Within DFT-HSE06, IrMgP (space group P21/c, no. 14) is found to have a density of states within about 0.4 eV of the Fermi energy of 0.124 states/eV per atom.
Cd substituting for Al (11-fold site) in Cu2Al3 (space group P-3m1) (1 in 18) was studied in DFT (LDA), where its density of states within about 0.4 eV of the Fermi energy equals 0.272 states/eV per atom.
Sc substituting for W (next to 6 Se) in TaWSSe3 (space group P3m1) (1 in 6) was studied in optB88-vdW, where its density of states within about 0.4 eV of the Fermi energy equals 0.490 states/eV per atom.
Within DFT-HSE06, hafnium replacing calcium (Hf_Ca) (site 2 of 3) in ordered Sr0.375Ca0.625 (space group Cmmm, no. 65) (1 out of 20) is found to have a density of states within about 0.4 eV of the Fermi energy of 1.000 states/eV per atom.
Within optB88-vdW, Sn substituting for As in In2Ga2N3As (space group P3m1) (1 in 4) (remark: doubtful) is found to have a density of states within about 0.4 eV of the Fermi energy of 0.115 states/eV per atom.
A neutral Ga interstitial in YGa5Al (space group P4/mmm) (28-atom cell) was studied in HISS, where its density of states within about 0.4 eV of the Fermi energy equals 0.316 states/eV per atom.
Within DFT-r2SCAN, Al4LaSc (space group Pmma, no. 51) is found to have a density of states within about 0.4 eV of the Fermi energy of 0.513 states/eV per atom.
Sn substituting for In in MnAu5In (space group P4/mmm) (1 in 4) was studied in HISS, where its density of states within about 0.4 eV of the Fermi energy equals 0.268 states/eV per atom, its spin polarization around the Fermi energy equals -7.43 %, its M_tot per cell equals 19.24 μB and its largest atomic spin magnetic moment equals 4.683 μB.
Within r2SCAN+SOC, hafnium replacing titanium (Hf_Ti) in NiTi2W (space group Fm-3m, no. 225) (1 out of 16) is found to have a density of states within about 0.4 eV of the Fermi energy of 0.637 states/eV per atom.
A neutral vacant zinc site (Va_Zn) in BaGaZn (space group P63/mmc, no. 194) (24-site supercell) was studied in HSE12s, where its density of states within about 0.4 eV of the Fermi energy equals 0.708 states/eV per atom.
Fe substituting for Co (site 4 of 8) in Co4NiCu (space group P3m1) (12.5% Fe) was studied in BLYP, where its density of states within about 0.4 eV of the Fermi energy equals 1.003 states/eV per atom, its spin polarization around the Fermi energy equals -56.78 %, its M_tot per cell equals 14.58 μB and its largest atomic spin magnetic moment equals 2.237 μB.
Vanadium replacing hafnium in Hf2LaPd9 (space group P4/mmm, no. 123) (1 out of 4) was studied in DFT-r2SCAN (remark: doubtful), where its density of states within about 0.4 eV of the Fermi energy equals 0.271 states/eV per atom, its spin polarization around the Fermi energy equals 35.57 %, its M_tot per cell equals 1.785 μB and its largest atomic spin magnetic moment equals 2.042 μB.
A neutral vacant cobalt site (Va_Co) (6-fold site) in Al5Co2 (space group P63/mmc, no. 194) (28-site supercell) was studied in DFT-PBEsol, where its density of states within about 0.4 eV of the Fermi energy equals 0.289 states/eV per atom.
Within DFT-r2SCAN, PdPtSn4 (space group P4/mmm, no. 123) is found to have a density of states within about 0.4 eV of the Fermi energy of 0.400 states/eV per atom and a ΔE_mix vs. Fm-3m PtSn2 and Fm-3m PdSn2 of 4.307 meV atom⁻¹.
Iodine replacing tellurium (I_Te) in Cu3SeTe3Ti (space group R3m, no. 160) (1 out of 12) was studied in DFT-r2SCAN, where its density of states within about 0.4 eV of the Fermi energy equals 0.583 states/eV per atom.
Within DFT-PBEsol, niobium replacing titanium (Nb_Ti) in Co4IrTi (space group F-43m, no. 216) (with 12.5% niobium) is found to have a density of states within about 0.4 eV of the Fermi energy of 1.270 states/eV per atom, a spin polarization around the Fermi energy of -50.58 %, a M_tot per cell of 46.36 μB and a largest atomic spin magnetic moment of 1.494 μB.